Computed values

monoclinic Mg2CdZnSeS3 (Cm) by HSE06 hybrid DFT (remark: doubtful: it includes the strain energy of another functional's geometry) → energy of mixing ΔE_mix (reference states: Mg2CdZnSe4 and Mg2CdZnS4, both in space group I-42m) 4.158 meV/atom